Simulation summary

Within transition-state theory on r2SCAN+rVV10, the reaction MoOF4 → MoF4* + O* at a full inhibitor layer of (dimethylamino)trimethylsilane (bound by SiMe3(NMe2) → SiC5H14N* + ½ H2; 2.0 per nm²), less one molecule per cell, on clean W(110) (cell footprint 1.48 nm², gas pressure set to 10 Pa) (remark: not checked against measurements; from a constrained structure, not a true saddle; its electronic state is in doubt; with estimated vibrations) is found to have a log10 of the net rate per site in s⁻¹ at 250 °C, ignoring competing reactions of 4.2, a log10 of the net rate per site in s⁻¹ at 400 °C, ignoring competing reactions of 4.2 and a log10 of the net rate per site in s⁻¹ at 550 °C, ignoring competing reactions of 4.1.
Within transition-state theory on rev-vdW-DF2//r2SCAN+rVV10, the reaction O-H* + TiBr4 → O-TiBr3* + HBr on amorphous SiO$_{2}$ with 4.1 OH/nm² (cell footprint 1.45 nm², gas pressure set to 10 Pa) (remark: this method missed its lab check on sticking probabilities; a higher saddle may lie on the way; a lower path may exist; one patch of a glass that a learned potential made; the adsorbed and transition states count from slightly different forms of the surface; the slab has a lower form) is found to have a log10 of the net rate per site in s⁻¹ at 150 °C, ignoring competing reactions of 0.4, a log10 of the net rate per site in s⁻¹ at 250 °C, ignoring competing reactions of 0.1, a log10 of the net rate per site in s⁻¹ at 350 °C, ignoring competing reactions of -0.1 and a log10 of the net rate per site in s⁻¹ at 450 °C, ignoring competing reactions of -0.2.
Within transition-state theory on optB88-vdW//r2SCAN+rVV10, the reaction [C4H9S]* + Ru(tmm)(CO)3 → [C4H9S]Ru(tmm)(CO)2* + CO (Ru(tmm)(CO)3 = tricarbonyl(trimethylenemethane)ruthenium) at a full inhibitor layer of butanethiol (bound by BuSH → C4H9S* + ½ H2; 5.9 per nm²) on clean Mo(110) (cell footprint 1.54 nm², gas pressure set to 10 Pa) (remark: not checked against measurements; from a constrained structure, not a true saddle; other bonds change too; the final products' energy is unknown; with estimated vibrations) is found to have a log10 of the net rate per site in s⁻¹ at 150 °C, ignoring competing reactions of -43.4, a log10 of the net rate per site in s⁻¹ at 250 °C, ignoring competing reactions of -35.7 and a log10 of the net rate per site in s⁻¹ at 350 °C, ignoring competing reactions of -30.4.
Within transition-state theory on r2SCAN+rVV10, the reaction AlMe2(OiPr) → C5H12AlO* + H* (by C-H scission; AlMe2(OiPr) = isopropoxodimethylaluminium) on bare Cu(111) (0.88 nm² cell, gas at 10 Pa) (remark: this method missed its lab check on sticking probabilities; assumes that the H is carried off) is found to have a log10 of the net rate per site in s⁻¹ at 150 °C, ignoring competing reactions of 4.3, a log10 of the net rate per site in s⁻¹ at 250 °C, ignoring competing reactions of 4.3, a log10 of the net rate per site in s⁻¹ at 350 °C, ignoring competing reactions of 4.3 and a log10 of the net rate per site in s⁻¹ at 450 °C, ignoring competing reactions of 4.1.
Within transition-state theory on optB88-vdW//r2SCAN+rVV10, the reaction HfI4 → HfI3* + I* at a full inhibitor layer of trimethoxy(propyl)silane (bound by Si(nPr)(OMe)3 → SiC6H15O3* + ½ H2; 1.9 per nm²), less one molecule per cell, on clean Ru(0001) (cell footprint 1.57 nm², gas pressure set to 10 Pa) (remark: not checked against measurements; an unconfirmed saddle; the product can fall back, so it assumes a further step that takes 1 s; with estimated vibrations) is found to have a log10 of the net rate per site in s⁻¹ at 150 °C, ignoring competing reactions of -2.3, a log10 of the net rate per site in s⁻¹ at 250 °C, ignoring competing reactions of -1.8 and a log10 of the net rate per site in s⁻¹ at 350 °C, ignoring competing reactions of -1.4.
The reaction SiMe2(nOct)(NMe2) → SiMe2(nOct)* + NMe2* (SiMe2(nOct)(NMe2) = (dimethylamino)dimethyl(octyl)silane) on amorphous Al$_{2}$O$_{3}$ with 7.2 OH/nm² (cell footprint 2.22 nm², gas pressure set to 10 Pa) was studied in transition-state theory on HSE06-D3(BJ)//r2SCAN+rVV10 (remark: r2SCAN+rVV10 missed its lab check on sticking probabilities; a lower path may exist; crowded by its periodic images; one patch of a glass that a learned potential made; other bonds change too; the product can fall back, so it assumes a further step that takes 1 s; the slab has a lower form; with estimated vibrations), where its log10 of the net rate per site in s⁻¹ at 150 °C, ignoring competing reactions equals -12.9, its log10 of the net rate per site in s⁻¹ at 250 °C, ignoring competing reactions equals -11.4, its log10 of the net rate per site in s⁻¹ at 350 °C, ignoring competing reactions equals -12.5 and its log10 of the net rate per site in s⁻¹ at 450 °C, ignoring competing reactions equals -13.3.
The reaction C3H4F3S* → C3H3F3 + S* + H* at a full inhibitor layer of CF3C2H4SH (bound by CF3C2H4SH + NH2* → C3H4SF3* + NH3; 3.4 per nm²) on a-Si$_{3}$N$_{4}$ surface bearing 4.3 NH$_{2}$ groups and 4.3 NH groups per nm² (1.16 nm² surface unit cell) was studied in transition-state theory on rev-vdW-DF2//r2SCAN+rVV10 (remark: r2SCAN+rVV10 missed its lab check on layers' densities and losses; its edge-sharing tetrahedra may be unusually reactive; one patch of a glass that a learned potential made; the loss may only thin the layer; the slab has a lower form), where its log10 of the net rate per site in s⁻¹ at 150 °C, ignoring competing reactions equals -7.7, its log10 of the net rate per site in s⁻¹ at 250 °C, ignoring competing reactions equals -3.8, its log10 of the net rate per site in s⁻¹ at 350 °C, ignoring competing reactions equals -1.1 and its log10 of the net rate per site in s⁻¹ at 450 °C, ignoring competing reactions equals 0.9.
Within transition-state theory on rev-vdW-DF2//r2SCAN+rVV10, the reaction [C2H5O]* + MoCl5 → Cl* + [C2H5O]MoCl4 at a full inhibitor layer of ethanol (bound by EtOH + OH* → C2H5O* + H2O; 4.1 per nm²), less one molecule per cell, on amorphous TiO2 with 4.1 OH per nm² (1.46 nm² cell, gas at 10 Pa) (remark: not checked against measurements; from a constrained structure, not a true saddle; one patch of a glass that a learned potential made; the adsorbed product is only the whole precursor, with a bridging ligand; the products lie above the transition state; with estimated vibrations) is found to have a log10 of the net rate per site in s⁻¹ at 250 °C, ignoring competing reactions of 4.1, a log10 of the net rate per site in s⁻¹ at 400 °C, ignoring competing reactions of 3.7 and a log10 of the net rate per site in s⁻¹ at 550 °C, ignoring competing reactions of 3.0.
Within transition-state theory on rev-vdW-DF2//r2SCAN+rVV10, the reaction [C5H7O2]* + HfCp2Cl2 → Cl* + [C5H7O2]Hf(C5H5)2Cl* (HfCp2Cl2 = dichlorobis(cyclopentadienyl)hafnium) at a full inhibitor layer of acetylacetone (enol) (bound by Hacac + OH* → C5H7O2* + H2O; 3.3 per nm²), less one molecule per cell, on amorphous HfO2 with 6.7 OH per nm² (1.19 nm² cell, gas at 10 Pa) (remark: not checked against measurements; one patch of a glass that a learned potential made; the product can fall back, so it assumes a further step that takes 1 s; with estimated vibrations) is found to have a log10 of the net rate per site in s⁻¹ at 150 °C, ignoring competing reactions of -15.3, a log10 of the net rate per site in s⁻¹ at 250 °C, ignoring competing reactions of -15.0 and a log10 of the net rate per site in s⁻¹ at 350 °C, ignoring competing reactions of -14.7.
Within transition-state theory on optB88-vdW//r2SCAN+rVV10, the reaction CHO2* → H* + CO2 at a full inhibitor layer of HCOOH (bound by HCOOH → CHO2* + ½ H2; 5.6 per nm²) on clean TiN(100) surface (1.78 nm² surface unit cell) (remark: r2SCAN+rVV10 missed its lab check on layers' densities and losses; a higher saddle may lie on the way) is found to have a log10 of the net rate per site in s⁻¹ at 150 °C, ignoring competing reactions of -13.9, a log10 of the net rate per site in s⁻¹ at 250 °C, ignoring competing reactions of -8.0, a log10 of the net rate per site in s⁻¹ at 350 °C, ignoring competing reactions of -4.0 and a log10 of the net rate per site in s⁻¹ at 450 °C, ignoring competing reactions of -1.1.